interstitial In near the interface of amorphous Al2O3 on amorphous InGa3Zn2O8 (2.8 Å into the amorphous InGa3Zn2O8 from interface 1, bonded to 6 O at charge +3, bonded to 1 Ga + 3 O at charge +1) was studied in HSE06 (remark: one site in one model; this method missed its lab check), where its a_iso (115In, atom with the most spin, q = +2) equals 6118.8 MHz.